1. β-Si3N4(0001) with 6.0 NH2 and 6.0 NH per nm², reaction N-SiH2(NEt2)* + NH3 → N-SiH2(NH2)* + HNEt2 (co-reactant's ligand exchange; following N-H* + SiH2(NEt2)2 → N-SiH2(NEt2)* + HNEt2; the grafted Si is bonded to one NH of the surface), 1.50 nm² cell: ωB97M-V//r²SCAN+rVV10 (remark: r2SCAN+rVV10 missed its lab check on barriers) activation barrier (from the adsorbed state) 1.60 eV, transition-state energy (relative to the separated reactants) 1.31 eV, reverse barrier (from the adsorbed products) 1.49 eV, overall barrier (largest rise from any state to a later one, desorption included) 1.60 eV